DFT results

MACE-MPA-0 (machine-learned potential) run on CuZnO₂ (P4/nmm) finished: E_f = -0.9 eV/atom
GFN1-xTB (tight binding) run on ordered Sn₀.₅Ge₀.₅ (P3m1) finished: incompressibility = 59 GPa